LAK on r²SCAN geometries gives an O atom (bonded to 1 In and 3 Zn; 3.72 Å from the defect) at an O vacancy (charge +2; the missing O was bonded to 4 Zn; nearest metals Zn at 1.9 Å, Zn at 2.0 Å, Zn at 2.1 Å, Zn at 2.9 Å and Zn at 3.3 Å) in non-crystalline In-Zn oxide of metal composition In:Zn = 1:5 (remark: such values missed their lab check; a learned potential made the glass) a quadrupole coupling C_Q of ¹⁷O of 1.26 MHz.
optB86b-vdW on r²SCAN geometries gives Pt migration by the interstitial mechanism in Ti2AlC (space group P63/mmc) (remark: not checked against measurements) a migration barrier (within the (001) plane) of 0.41 eV, a upper bound on the migration barrier (in all three dimensions) of 8.87 eV and a solution energy at the highest saddle (against bulk Pt) of -0.32 eV.
HSE predicts that an O-vacancy–N complex near the interface of La-doped HfO2/SiO2 on Si(001) (interface 2, first SiO2/HfO2 contact, 0.2 Å inside a-HfO2) (remark: one site in one model) has a net spin moment (charge state -1) of 0.00 μB, a length of the N atom's shortest bond, to Si (charge state -1) of 1.642 Å and an intrinsic atomic orbital (IAO) charge of the N atom (charge state -1) of -0.94 e.
HSE06-D3(BJ)//r²SCAN+rVV10 gives the reaction O-H* + InEt3 → O-InEt2* + C2H6 (first ligand exchange) on hydroxylated α-Al2O3(0001) slab carrying 15.3 bridging OH groups per square nanometre (in-plane supercell area of 1.37 nm²) (remark: r2SCAN+rVV10 missed its lab check on barriers) an activation barrier (from the adsorbed state) of 1.14 eV, a transition-state energy (relative to the separated reactants) of -0.38 eV, a reverse barrier (from the adsorbed products) of 1.82 eV and an overall barrier (largest rise from any state to a later one, desorption included) of 1.14 eV.
r²SCAN ΔSCF on r²SCAN+rVV10 geometries gives an Al atom (bonded to 3 C, and to N of the surface) of intact adsorbed AlEt3 on AlN(0001) with 75% NH2 and 25% NH3 on the top-layer Al sites (at a coverage of 1.00/nm²) (remark: not checked against measurements; the slab has an unscreened polarization field) a core-level Al 2p3/2 binding-energy shift (relative to Al bonded to 3 C in gaseous AlEt3) of -2.78 eV, an initial-state part of the Al 2p3/2 shift (relative to Al bonded to 3 C in gaseous AlEt3) of -1.51 eV and a final-state (screening) part of the Al 2p3/2 shift (relative to Al bonded to 3 C in gaseous AlEt3) of -1.27 eV.
binary-encounter-Bethe (BEB) theory on G0W0 levels//ωB97X-D3(BJ) gives gaseous IrCl (name: iridium monochloride) (remark: not checked against measurements) a total electron-impact ionization cross section at 10 eV of 0.277 Å², a total electron-impact ionization cross section at 12 eV of 1.20 Å², a total electron-impact ionization cross section at 15 eV of 3.03 Å², a total electron-impact ionization cross section at 20 eV of 5.65 Å², a total electron-impact ionization cross section at 30 eV of 8.70 Å² and a total electron-impact ionization cross section at 50 eV of 10.8 Å².
a mean-field microkinetic model on rev-vdW-DF2 (worse than guessing on published processes) predicts that thermal ALD of CuAl on Al/Cu-terminated η2-CuAl(001) (axes b < c < a) from Cu(P(CH3)3)Cp, then Al(CH3CH(CH2)CH3)3 (doses: 10 Pa for 2 s then 100 Pa for 10 s, with 5 s purges) (remark: this model missed its lab check; the precursor already loosens a ligand as it lands; the model has no sink for the precursor's carbon, so any that stays limits growth; the cycles deposit an excess of the co-reactant's metal, off the film's composition; the amount may depend on the film's assumed reach; the co-reactant alone keeps depositing its own metal; not yet steady) has a net Al growth per cycle (200 °C) of 1300 atoms/nm² and a net Cu growth per cycle (200 °C) of 24 atoms/nm².
HSE gives an Sb atom on the Si site of a Si dangling bond backed by three N, near the interface of Si3N4 on the polar faces of GaN (GaN(000-1)/a-Si3N4, N face, interface 2, distance 1.0 Å into a-Si3N4) (remark: one site in one model; this method missed its lab check) an isotropic Sb-121 hyperfine coupling of the atom with the most spin (charge state -1) of 300.7 MHz.
transition-state theory on ωB97M-V//r²SCAN+rVV10 gives the ligand transfer F* + AlCl2(CH3) → Cl* + AlFCl(CH3), which hands Cl to a top Hf atom (originally bonded to 6 F) on (100)-oriented HfF4 surface (surface area of 1.52 nm² per cell) (remark: r2SCAN+rVV10 missed its lab check on barriers; the products lie above the transition state) a log10 of the rate constant of crossing the barrier in s⁻¹ (from the start of the path, 150 °C) of 11.2, a log10 of the rate constant of crossing the barrier in s⁻¹ (from the start of the path, 250 °C) of 11.3 and a log10 of the rate constant of crossing the barrier in s⁻¹ (from the start of the path, 350 °C) of 11.5.
harmonic transition-state theory on RPBE//rev-vdW-DF2 predicts that N(CH3)2(ads) → CH3NCH2(ads) + H(ads) on Al3Ti(110) (Al termination, C precoverage 11.4 nm⁻²) (in-plane cell area 1.4 nm²) (remark: the surface itself rearranges; the barrier may be too high, as the path starts above the reactants' lowest state; may include a further rebuilding of the surface) has a log10 of the backward rate constant in s⁻¹ (300 °C, per site at unit coverages) of 8.6.
LAK on r²SCAN geometries predicts that an O atom (bonded to 3 In and 1 Ga; 3.32 Å from the defect) at an O vacancy (charge +2; the missing O was bonded to 1 In, 1 Ga and 1 Zn; nearest metals Zn at 1.9 Å, In at 2.2 Å, Zn at 2.5 Å, Ga at 3.1 Å and Zn at 3.4 Å) in non-crystalline InGaZnO4 formed by cooling at 270 kelvin per picosecond (remark: such values missed their lab check; a learned potential made the glass; includes a lasting rearrangement of the glass) has a quadrupole coupling C_Q of ¹⁷O of 2.00 MHz.
r²SCAN+rVV10 predicts that the etch step (*Si)3SiBr + Cl(g) → Si-Cl-Si, with the radical bridging the two atoms whose bond has parted (Cl• breaking the Si-Si back bond) on Br-terminated Si(111) with one Br per top-layer Si atom (surface area of 1.15 nm² per cell) (remark: the saddle covers only a later part of the step) has a Si-Cl distance at the transition state (a bond that the reaction forms) of 2.08 Å, a Si-Si distance at the transition state (a bond that the reaction breaks) of 2.65 Å and a lower bound on the transition state's imaginary frequency of 426 cm-1.
rev-vdW-DF2 predicts that the reaction Ru(CH2CHCH2)2(cod)* → Ru(CH2CHCH2)(cod)* + CH2CHCH2* on Ru(0001) precovered with 10.1 H per nm² (1.59 nm² cell, cod: 1,5-cyclooctadiene) (remark: this method missed its lab check on clean surfaces' barriers; the search may have missed a lower arrangement of the layer; any barrier to entering the layer is left out) has an energy of the transition state relative to the gas-phase reactant of -0.59 eV.
HSE gives the (N_O–N_O) defect complex in m-hafnium dioxide (at O sites with 3 Hf neighbors (average 2.08 Å) and 3 Hf neighbors (average 2.08 Å), spin moment 1 μB in the +1 charge state and 0 μB in the 0 charge state) (remark: it has rearranged away from the named sites; one charge is never the lowest (negative U); such energies were too low in their lab check) a vertical emission energy if radiative (electron capture at charge +1) of 1.56 eV and a vertical photoionization energy (electron release from charge 0) of 4.31 eV.
harmonic transition-state theory on r²SCAN+rVV10//rev-vdW-DF2 gives the reaction HI* → H* + I* on Al-terminated γ-TiAl(110) precovered with 7.3 I per nm² (in-plane cell area 1.37 nm²) (remark: the same calculation in rev-vdW-DF2 missed its lab check on clean surfaces' barriers; the surface itself rearranges; the layer rearranges into a lower form than its reference; the layer has a lower arrangement that the search missed; counts from the reactant's rearranged layer; the search may have missed a lower arrangement of the layer; may include a further rebuilding of the surface; the slab's lower magnetic state isn't used) a log10 of the forward rate constant in s⁻¹ (200 °C) of 7.7, a log10 of the forward rate constant in s⁻¹ (300 °C) of 8.5 and a log10 of the forward rate constant in s⁻¹ (400 °C) of 9.1.
r²SCAN+rVV10 on rev-vdW-DF2 geometries predicts that an ordered monolayer of the carboxylic acid C9H18O2 (R-COOH → RCOO* + ½ H2, R = octyl) on clean Ta(110) (5.21 molecules per square nanometre, with 2 in the computational cell) (remark: this kind of calculation missed its lab check; such changes were mostly too negative; a carboxylate has bent over, and binds through its carbon too) has a change in work function on coating of -1.45 eV.